crystal	case	functional	remark	O 1s BE shift (initial state only) vs. mean O BE of the defect-free film [eV]	initial-state contribution to the O 1s binding energy shift, referenced to the same atom with no defect present [eV]
amorphous InGaZnO4 cooled from the melt at 270 K/ps	O atom (bonded to 2 In and 2 Zn; 2.69 Å from the defect) at an O vacancy holding one H (charge -1; as H on metal; the missing O was bonded to 1 In, 1 Ga and 2 Zn; nearest metals Zn at 1.7 Å, Zn at 1.8 Å, Ga at 1.8 Å, In at 2.6 Å and Zn at 3.3 Å)	r2SCAN	not checked against measurements; a learned potential made the glass; it may ionize in a larger cell; metals trap two of the electrons, and in HSE06 such forms are almost never as stable as charge +1; without the cell's charged background, about 0.2 eV higher per unit of positive charge; with the core hole its sign may differ	-0.40	0.05